Calculations on a (010) film of VHf3NbC5 (about 9 Å thick (on the ordered crystal's own axes), with Ta for the outermost Nb) with HSE yield a vacuum work function of 3.74 eV.